| crystal | space group | functional | result |
|---|---|---|---|
| tetragonal RbCo2F7 | P4/mbm | r²SCAN | largest atomic magnetic moment 3.02 Bohr magnetons; saturation magnetization 0.00 T |
| trigonal CaMg2P2 | P-3m1 | HSE | computed direct band gap 3.19 eV; D_calc 2.32 g cm⁻³ |
| tetragonal Cr2Mo2N5 | I4/mmm | r2SCANh | largest atomic magnetic moment 2.41 Bohr magnetons; saturation magnetization 0.00 T; min(E_non-FM) − EFM -187 meV per magnetic atom |
| V3PN | Cmcm | GGA-PBE | shear modulus G 104 GPa; elastic modulus 270 GPa |